DFT results

PET-OMAD-S (machine-learned potential) predicts that LiAgIn2Sn2Se8 in Imm2 has a formation energy of -0.48 eV/atom.

MACE-MPA-0 (machine-learned potential) gives NaAg2InCl6 in R3 a shear modulus (Hill average) of 6.05 GPa, a Young's modulus (Hill average) of 16.84 GPa, an elastic constant C11 of 38.56 GPa, an elastic constant C12 of 24.93 GPa, an elastic constant C13 of 18.89 GPa and an elastic constant C33 of 32.62 GPa.

WC gives YPtMn in Pmma (remark: not the ground state) a density of states within about 0.2 eV of the Fermi level of 0.710 states/eV per atom, a spin polarisation near the Fermi level of -32.17 % and a largest spin moment on one atom of 1.714 μB.

rev-vdW-DF2 predicts that Hf2ZrSe3Te3 in P3m1 has a formation energy of -1.10 eV/atom.

TPSS predicts that NiCrF5 in C2/c has a largest spin moment on one atom of 2.835 μB.

HSE06 gives Ga2TaSbO8 in Cmmm (at 6 GPa) a longest distance from Ga to its first shell of neighbours of 1.989 Å and a change in volume of -2.659 %.

PBEsol gives MgVO3 in Cmcm (-1% biaxial strain in the (010) plane) (remark: doubtful) an electron effective mass of 2.20 m_e.

r2SCAN predicts that C14H18Br2At2N2 in P-1 (at 3 GPa) has a longest distance from C to its first shell of neighbours of 1.482 Å and a change in volume of -20.53 %.